Computed values

- OH-terminated amorphous HfO2 (6.7 OH nm⁻²), reaction HfCl4 → HfCl3* + Cl* at a full inhibitor layer of dichlorodimethylsilane (bound by SiMe2Cl2 + H* → SiC2H6Cl* + HCl; 3.3 per nm²), 10 Pa gas pressure, 1.19 nm² cell: transition-state theory on rev-vdW-DF2//r2SCAN+rVV10 (remark: not checked against measurements; an unconfirmed saddle; one patch of a glass that a learned potential made; the product can fall back, so it assumes a further step that takes 1 s; with estimated vibrations) log10(net TOF / s⁻¹) at 150 °C, without competing reactions -28.6, log10(net TOF / s⁻¹) at 250 °C, without competing reactions -25.8, log10(net TOF / s⁻¹) at 350 °C, without competing reactions -23.8
- W(110) (clean surface), reaction [C4H9S]* + Ru(EtCp)2 → EtCp* + [C4H9S]Ru(EtCp) (Ru(EtCp)2 = bis(ethylcyclopentadienyl)ruthenium) at a full inhibitor layer of butanethiol (bound by BuSH → C4H9S* + ½ H2; 6.1 per nm²), 10 Pa gas pressure, 1.48 nm² cell: transition-state theory on optB88-vdW//r2SCAN+rVV10 (remark: not checked against measurements; an inhibitor lifts off the surface, over an unknown barrier; from a constrained structure, not a true saddle; its electronic state is in doubt; the final products' energy is unknown; with estimated vibrations) log10(net TOF / s⁻¹) at 150 °C, without competing reactions -89.3, log10(net TOF / s⁻¹) at 250 °C, without competing reactions -72.6, log10(net TOF / s⁻¹) at 350 °C, without competing reactions -61.2
- pristine TiN(100), inhibitor layer of pinacolborane (bound by HBpin → HBpin*), 1.78 nm² of surface per supercell: rev-vdW-DF2//r2SCAN+rVV10 (remark: r2SCAN+rVV10 missed its lab check on layers' densities and losses; its electronic state is in doubt) reaction energy per newly adsorbed molecule as the surface density rises from 0 to 0.6 molecules/nm² -1.41 eV
- methylated amorphous SiO2 (a model of SiOCH), with 2.8 Si-CH3 and 1.4 OH per nm², (1,3-cyclohexadiene)(methylcyclopentadienyl)iridium adsorbed on a full inhibitor layer of (dimethylamino)trimethylsilane (bound by SiMe3(NMe2) + H* → SiC3H9* + C2H7N; 0.7 per nm²), 1.45 nm² cell: transition-state theory on rev-vdW-DF2//r2SCAN+rVV10 (remark: not checked against measurements; one patch of a glass that a learned potential made; the slab may have a lower form; with estimated vibrations) log10 of the first-order rate constant for molecular desorption in s⁻¹ at 150 °C 12.2
- Cu(111) (clean surface), reaction [C4H9S]* + TiI4 → I* + [C4H9S]TiI3 at a full inhibitor layer of butanethiol (bound by BuSH → C4H9S* + ½ H2; 6.1 per nm²), less one molecule per cell,, 10 Pa gas pressure, 1.48 nm² cell: transition-state theory on optB88-vdW//r2SCAN+rVV10 (remark: not checked against measurements; the separated products may be too high; with estimated vibrations) base-10 logarithm of the product desorption rate constant in s⁻¹ at 400 °C 12.6
- Ru(0001) (clean surface), reaction RuO4 → RuO3* + O* at a full inhibitor layer of (dimethylamino)dimethyl(octyl)silane (bound by SiMe2(nOct)(NMe2) → SiC12H28N* + ½ H2; 1.9 per nm²), 1.57 nm² of surface per supercell: r2SCAN+rVV10 (remark: an unconfirmed saddle) transition-state Ru-O distance of the reacting pairs, shorter of the two 2.01 angstrom, longer reacting Ru-O distance at the transition state 2.36 angstrom